First-principles data

## ordered RbNaSe1.5S1.5 in Cm, no. 8
DFT (PBE) results
E_f: -0.69 eV per atom

## NaZnP in P6_3mc, no. 186
DFT (PBEsol) results
E_f: -0.36 eV per atom

## In3Li5O4 in C2/m, no. 12
TPSS results
remark: doubtful: it includes the strain energy of another functional's geometry
E_f: -1.19 eV per atom

## VSeO4 in P2_1/c, no. 14, spins ferromagnetic
DFT (r2SCAN) results
E_f: -1.69 eV per atom

## MgTi2O4 in I4/mmm
DFT (PBE) results
E_f: -2.21 eV per atom

## MnGe3Te4 in Cmmm
DFT (PBE) results
E_f: -0.07 eV per atom

## VN (vanadium mononitride) in P6_3mc, no. 186
DFT-LDA results
remark: doubtful: it includes the strain energy of another functional's geometry
E_f: -1.15 eV per atom
lab value: VN (Fm-3m): formation enthalpy -217.1 kJ/mol (298.15 K)

## CdTaO3 in Pm-3m
DFT (PBE) results
E_f: -1.99 eV per atom